{"formula": "NbNiSi", "sg": "P42/mmc", "case": "(1 0 1) slab, 9.9 Å thin film", "xc": "DFT (PBE)", "average nearest-neighbor distance [Å]": 2.356, "film thickness (nucleus to nucleus) [Å]": 8.267, "shortest interatomic distance d_min [Å]": 2.199}
{"formula": "PtSeTe", "sg": "P3m1", "case": "(11-20) surface, 5.9 Å film", "xc": "DFT (PBE)", "average nearest-neighbor distance [Å]": 2.539, "film thickness (nucleus to nucleus) [Å]": 3.697, "shortest interatomic distance d_min [Å]": 2.454}